We ran DFT-r2SCAN on cubic ordered K1.75Li0.25O [P-43m] and found that its electron effective mass is 0.43 m0.
We ran DFT (LDA) on monoclinic ordered Mg0.2Zn0.8Se0.2Te0.1S0.7 [Pm] and found that its electron effective mass is 0.15 m0.
When a sheet of rhombohedral Bi2Te3 [R-3m] (1 layer) is calculated with DFT (LDA), the electron effective mass is 0.09 m0.
We ran DFT-PBEsol on triclinic Zn3Mg2S2O3 [P1] and found that its electron effective mass is 0.21 m0.
We ran SG4 on TlAsS2 [P-1] and found that its electron effective mass is 0.32 m0.
When monoclinic Cu2MgSiSe3Te [Cm] is calculated with DFT-HSE06, the electron effective mass is 0.17 m0.
When trigonal ZnCdBeTe3 [P3m1] is calculated with GLLB-SC, the electron effective mass is 0.13 m0.
We ran HISS on orthorhombic Al3Gd2LaF18 [Immm] and found that its electron effective mass is 0.64 m0.